Computed values

Compound; Space group; Theory; E_mix (ref. AsTe and PTe, both P-3m1) [meV per atom]
As2PTe3; Cm; r2SCAN+D3(BJ); 1.364
AsP5Te6; Cm; rVV10; 0.149
As7P5Te12; Cm; rVV10; -0.418